r²SCAN predicts that Zn3BeS4 in R3m, #160 has a r2SCAN-BTE phonon thermal conductivity at 300 K, maximised over all directions of 19.16 W/m·K.